crystal; space group; case; theory; remark; result
CaTlTeI; R3m, No. 160; nanosheet, 2 layers; SCAN+rVV10; doubtful; CBM depth below vacuum 5.21 eV
Cd₃Zn₄SSe₆; Cm, No. 8; Ga_Zn defect (site 3 of 4), 1 in 12; r²SCAN; -; "lattice constant a 13.72 Å; unit-cell edge length b 4.113 Å; c-axis lattice parameter 12.44 Å; average nearest-neighbor distance at the 4-coordinate dopant site 2.540 Å; relative change in volume per atom 1.132 %"
L12 MnPt3; Pm-3m; (311) surface, 7.0 Å film; r²SCAN; -; "electronic DOS in a window of about ±0.2 eV centered on the Fermi energy 0.834 states/eV per atom; spin polarization near EF -3.49 %; maximum atom-resolved spin moment 4.231 μB"
In₂Ga₂S₃Se₃; C2, No. 5; (100)-oriented surface, 19.0 Å film; GGA-PBEsol; -; calculated band gap 0.36 eV
ZrSeHI; R3m; sheet, 1 layer; HLE16; doubtful; CBM depth below vacuum 4.23 eV
Li₂Ti₃O₇ (lithium trititanate); P2₁/m, No. 11; Ta_Ti defect (site 3 of 3), 1 in 12; r²SCAN; doubtful; "total magnetic moment per cell 0.333 μB; maximum atom-resolved spin moment 0.100 μB"
LaY₃S₆; P2₁/m, No. 11; (010)-oriented surface, 4.0 Å film; SG4; -; CBM depth below vacuum 3.37 eV
Mn5Al; Cmmm; (100) surface, 3.9 Å film; r²SCAN; -; magnetic moment 2.76 μB per atom